Simulation summary

At the transition-state theory on HSE06-D3(BJ)//r2SCAN+rVV10 with a ωB97M-V cluster correction level, the etch step (*CH2)SiF(CH3)2 + HF(g) + H2O(g) → *CH3 + H2O(g) + SiF2(CH3)2(g) (HF breaking the last Si-C back bond, with H2O as the proton's relay) on low-cristobalite SiO2(101) carrying 4.9 single silanol (≡Si–OH) sites per nm² (1.63 nm² slab model) (remark: r2SCAN+rVV10 missed its lab check on barriers) shows a log10 of the rate constant in s⁻¹ for reaction from the adsorbed state at 25 °C of -21.1, a log10 of the rate constant in s⁻¹ for reaction from the adsorbed state at 250 °C of -6.8 and a log10 of the rate constant in s⁻¹ for reaction from the adsorbed state at 600 °C of 0.8. At the transition-state theory on RPBE//r2SCAN+rVV10 level, the reaction CH2CH(CH3)2* → H* + CH2C(CH3)2(g) (β-hydride elimination; the group's β H atom goes to a surface Ge atom that is two bonds from its site) at the two atoms of one dimer (Ge-CH2CH(CH3)2 and Ge-H) on otherwise unpassivated Ge(001)-(2×1) (lateral cell area of 2.56 nm²) (remark: not checked against measurements) shows a log k (base 10, s⁻¹), 300 °C of 2.6, a log k (base 10, s⁻¹), 400 °C of 4.2 and a log k (base 10, s⁻¹), 500 °C of 5.4. At the transition-state theory on HSE06-D3(BJ)//r2SCAN+rVV10 with a ωB97M-V cluster correction level, the reaction Ta-N-H* + TaCl5 → Ta-N-TaCl4* + HCl (next cycle's ligand exchange; following N-H* + TaCl5 → N-TaCl4* + HCl and then N-TaCl4* + NH3 → N-TaCl3(NH2)* + HCl and then N-TaCl3(NH2)* + NH3 → N-TaCl2(NH2)2* + HCl and then N-TaCl2(NH2)2* + NH3 → N-TaCl(NH2)3* + HCl and then N-TaCl(NH2)3* + NH3 → N-Ta(NH2)4* + HCl; the grafted Ta is bonded to one NH of the surface) on (0001) surface of β-Si3N4 covered with NH2 (6.0 nm⁻²) and NH (6.0 nm⁻²) (lateral cell size 1.50 nm²) (remark: r2SCAN+rVV10 missed its lab check on barriers; a lower path may exist; the products lie above the transition state; the saddle may be that of another motion) shows a log10 of the rate constant (s⁻¹) for reaction from the adsorbed state at 100 °C of 6.5, a log10 of the rate constant (s⁻¹) for reaction from the adsorbed state at 200 °C of 8.0, a log10 of the rate constant (s⁻¹) for reaction from the adsorbed state at 300 °C of 8.9 and a log10 of the rate constant (s⁻¹) for reaction from the adsorbed state at 400 °C of 9.6. According to transition-state theory on HSE06-D3(BJ)//r2SCAN+rVV10, the reaction Si-H* + Co(iPr-amd)2 → Si-Co(iPr-amd)* + HiPr-amd (ligand exchange on a hydrogen-ended surface; iPr-amd = N,N'-diisopropylacetamidinato) on Si(100)-(2×1):H, one H per surface dimer atom (lateral cell area of 1.18 nm²) (remark: not checked against measurements; crowded by its periodic images; the products lie above the transition state) has a log10 of the rate constant in s⁻¹ from the adsorbed state at 100 °C of 4.5, a log10 of the rate constant in s⁻¹ from the adsorbed state at 200 °C of 6.3, a log10 of the rate constant in s⁻¹ from the adsorbed state at 300 °C of 7.5 and a log10 of the rate constant in s⁻¹ from the adsorbed state at 400 °C of 8.3. At the transition-state theory on r2SCAN+rVV10 level, the reaction I* + H* → HI(g) (recombinative desorption) at the two atoms of one dimer (Ge-I and Sn-H) on otherwise Cl-terminated Ge(001)-(2×1) (lateral cell area of 2.56 nm²) (remark: this method missed its lab check on barriers; the products lie above the transition state) shows a log k (base 10, s⁻¹), 300 °C of 3.0, a log k (base 10, s⁻¹), 400 °C of 4.4 and a log k (base 10, s⁻¹), 500 °C of 5.5. At the transition-state theory on rev-vdW-DF2//r2SCAN+rVV10 level, the reaction O-H* + O-Ta(NMe2)4* → (O)2Ta(NMe2)3* + HNMe2 (later ligand exchange; following O-H* + Ta(NMe2)5 → O-Ta(NMe2)4* + HNMe2; the grafted Ta is bonded to one O of the surface) on hexagonal La2O3(0001) hydroxylated to 10.0 OH/nm² (lateral cell area of 1.20 nm²) (remark: r2SCAN+rVV10 missed its lab check on barriers; the products lie above the transition state) shows a log k (base 10, s⁻¹), 100 °C of 8.5, a log k (base 10, s⁻¹), 200 °C of 9.4, a log k (base 10, s⁻¹), 300 °C of 9.9 and a log k (base 10, s⁻¹), 400 °C of 10.3. According to transition-state theory on HSE06-D3(BJ)//r2SCAN+rVV10, the etch step (*Si)GeH3 + *Ge-H → *Si + *Ge + GeH4(g) (GeH4 leaving, with a neighbour's H; once the site has reacted with 2 H2) on Si0.5Ge0.5(100)(2×1) with two H per dimer (one on each atom) (reaction site: Ge, initial bonds to H: 1.53, 1.53 and 1.54 Å, to Si: 2.40 Å, bond broken: 2.40 Å, cell area: 1.22 nm²) (remark: r2SCAN+rVV10 missed its lab check on barriers; one random arrangement of the alloy) has a log10 of the first-order rate constant (s⁻¹) for crossing the reaction barrier at 25 °C of -15.3, a log10 of the first-order rate constant (s⁻¹) for crossing the reaction barrier at 250 °C of -2.8 and a log10 of the first-order rate constant (s⁻¹) for crossing the reaction barrier at 600 °C of 3.9. At the transition-state theory on RPBE//r2SCAN+rVV10 level, the reaction O-H* + Ga(NMe2)3 → O-Ga(NMe2)2* + HNMe2 (first ligand exchange) on hydroxylated m-HfO2(-111) with 2.3 terminal and 2.3 bridging OH groups per nm² (lateral cell area of 1.31 nm²) (remark: r2SCAN+rVV10 missed its lab check on barriers; the reference surface relaxed to a lower form; the surface rearranged as it relaxed) shows a log10 of the rate constant in s⁻¹ from the adsorbed state at 100 °C of 6.6, a log10 of the rate constant in s⁻¹ from the adsorbed state at 200 °C of 8.1, a log10 of the rate constant in s⁻¹ from the adsorbed state at 300 °C of 9.0 and a log10 of the rate constant in s⁻¹ from the adsorbed state at 400 °C of 9.7.